Formula	Case	Theory	Mean in-plane stress (tensile positive) [GPa]
t-ZrO2 (P42/nmc)	coherent with the (101) plane of the polar phase at +2% biaxial strain, in its own most stable orientation	r2SCAN+rVV10	4.4